First-principles data

Mg_W point defect in suspended monolayer 2H-WS2
functional: HSE06
remark: such sites, shapes and spins missed their lab check
distance from the Mg atom to its nearest neighbour, S (charge -1): 2.50 Å
Bader charge of the Mg atom (charge -1): 1.68 e
distance from the Mg atom to its nearest neighbour, S (charge -2): 2.49 Å
Bader charge of the Mg atom (charge -2): 1.69 e